Computed values

transition-state theory on r²SCAN+rVV10 gives the reaction O-H* + HfCp(OMe)3 → O-Hf(C5H5)(OMe)2* + MeOH (with further changes of bonds; HfCp(OMe)3 = (cyclopentadienyl)trimethoxohafnium) on O-terminated TiN(111) with 1 ML O on the sites of the next N layer and H on 1/3 of the O atoms (0.93 nm² cell, gas at 10 Pa) (remark: this method missed its lab check on sticking probabilities; an upper limit; no saddle was found) a lg of the reactive collision probability at the surface at 250 °C of 0.0. CCSD(T)//ωB97X-D3(BJ) gives the InBr2 + Cl⁺ + 2e⁻ channel in the electron ionization of gas-phase InClBr2 (remark: not checked against measurements) an E_th (thermochemical, 0 K) of 16.54 eV. r2SCAN gives an O atom (bonded to 1 In and 3 Zn at 1.97 to 2.16 Å) in amorphous oxide with a metal composition of In:Ga:Zn = 2:1:1 (defect-free, quenched sample 5) (remark: such values missed their lab check; a learned potential made the glass) a ¹⁷O C_Q of 3.05 MHz and a quadrupole asymmetry parameter η of 0.51. DD-PBE0 on HSE06 geometries gives a gallium-site vacancy (V_Ga) in wurtzite gallium nitride (charge -2, spin 1/2, about Cs symmetry, nucleus: Ga with 4 N at 1.85 to 1.98 Å, 3.86 Å from the atom with the most spin, mean of 2 alike) an e²qQ/h for ⁶⁹Ga of -30.1 MHz and a net unpaired spin inside the atomic Voronoi polyhedron of -0.001 electrons. rev-vdW-DF2//r²SCAN+rVV10 gives the etch step (*Si)2(*SiH)Si(NH2) + HF(g) → (*Si)2SiF(NH2) + *SiH2 (HF breaking the Si-Si dimer bond) on Si(100)-(2×1) fully covered by NH2–Si–Si–H dimers, all oriented the same way within the row (1.18 nm² cell) (remark: r2SCAN+rVV10 missed its lab check on barriers; a higher saddle may lie on the way) an E_act (adsorbed reactants → TS) of 1.62 eV, an E_TS (relative to separated reactants) of 0.84 eV and an E_a,rev of 2.24 eV. RPBE ΔSCF on r²SCAN+rVV10 geometries predicts that a surface Co atom (bonded to 9 Co, and to Cl of the adsorbate; 0.1 Å above the adsorbate-free surface's top heavy atom; one of 3 alike) beside reacted HCl (split into Cl (on Co) and H (on Co)) on bare Co(0001) (coverage 1.19 per nm²) (remark: other products may be lower; about the mean of a spin-split line) has an E_B(Co 2p3/2) − E_B(substrate Co 2p3/2) of -0.19 eV. HSE06 on r²SCAN geometries gives an In atom (bonded to 6 O; to 7 O without the defect; 2.49 Å from the defect) at interstitial H (charge +1; as a hydroxyl; nearest metals Ga at 2.4 Å, In at 2.5 Å, Ga at 2.5 Å, In at 2.5 Å and In at 2.6 Å) in amorphous In-Ga oxide (In:Ga = 3:1) (remark: such values missed their lab check, which had only other elements; a learned potential made the glass; the structure isn't a minimum in HSE06) a ¹¹⁵In NMR quadrupolar coupling parameter C_Q of -249 MHz. HSE06 gives a substitutional hydrogen dopant (H_C) in diamond (carbon) (remark: this method missed its lab check on levels) a FWHM at room temperature of the luminescence from electron capture by a centre of charge 0 of 0.28 eV. LAK gives Y_Al in the TiN(001)/a-Al2O3/TiN(001) stack with 5.2 excess O per nm² (3.6 Å from the electrode's outer plane at interface 1, in the amorphous Al2O3, at a site bonded to 1 N + 5 O, 8.6×10¹³ per cm²) (remark: one site in one model; the defect moves or rebonds away from this site; includes a wider rearrangement of the stack; another form of the defect shifts it differently; only its sign was checked against measurements) a ΔΦ_B,n (> 0 when the effective work function increases) of -1.01 eV. transition-state theory on PBEsol gives a single W adatom on the Al(111) surface (remark: the same calculation in r2SCAN+rVV10 missed its lab check on barriers; functionals disagree on its spin; the prefactor is assumed, and may be tenfold off) an exchange frequency per pathway with a surface atom at 25 °C of 7.3e+10 s⁻¹ and an exchange frequency per pathway with a surface atom at 100 °C of 2.2e+11 s⁻¹. B3LYP-D4/C-PCM with 12 explicit outer waters predicts that the aqueous species Ba(H2PO4)(H2O)8⁺ (tricapped trigonal prismatic, singlet, ligand bound by 1 phosphoryl O, protonated at phosphoryl O ×2; ligand, in any protonation state: phosphate) has a mean barium–phosphoryl oxygen bond length of 2.783 angstrom, a mean barium–oxygen distance for inner-sphere water ligands of 2.917 angstrom, a number of H-bonds donated by the solute to the outer waters of 14 and a number of hydrogen bonds donated to the solute by outer-shell water molecules of 7. LAK + Boltzmann transport gives fcc Rh(111) with 8.0 C atoms per nm², deposited at random and annealed (mean of 2 samples, 100 Å² surface cell) (remark: the same calculation in r2SCAN missed its lab check) a complement of the specularity parameter, 1 - p (0 for specular scattering) of 0.876 and an excess resistivity × film thickness per surface, thick-film limit of 4.53 μΩ cm nm. r²SCAN+rVV10//rev-vdW-DF2 predicts that SiHBr(ads) on TiSi2(021) (C49 structure, Si termination, a < c < b) (remark: the same calculation in rev-vdW-DF2 missed its lab check; some starts fell apart, so it may be short-lived) has a formation energy E_f with respect to gaseous SiH4, HBr and H2 of -1.65 eV. HSE06 at r²SCAN's lattice gives a chlorine–hydrogen defect pair (Cl_O–H_i) in alpha-alumina (R-3c, #167) (charge +2, C1 symmetry) a bond length r(H–O) in the defect centre of 0.983 angstrom and a d(H···O) from the defect H to the closest acceptor it faces of 1.733 angstrom. transition-state theory on ωB97M-V//r²SCAN+rVV10 predicts that the reaction O-H* + HfCl4 → O-HfCl3* + HCl at a full inhibitor layer of acetic acid (bound by AcOH + OH* → C2H3O2* + H2O; 0.7 per nm²) on methylated amorphous SiO2 (a model of SiOCH), with 2.8 Si-CH3 and 1.4 OH per nm² (1.45 nm² cell, gas at 10 Pa) (remark: not checked against measurements; one patch of a glass that a learned potential made; the slab may have a lower form; with estimated vibrations) has a log10(r_net / s⁻¹) per site at 150 °C, competing reactions neglected of -3.1, a log10(r_net / s⁻¹) per site at 250 °C, competing reactions neglected of -2.4 and a log10(r_net / s⁻¹) per site at 350 °C, competing reactions neglected of -2.1. B2GP-PLYP-D3(BJ)//ωB97X-D3(BJ) gives the gas-phase electron-impact dissociative ionization e + PO2F → POF⁺ + O + 2e (remark: not checked against measurements) an E_th (thermochemical, 0 K) of 16.59 eV.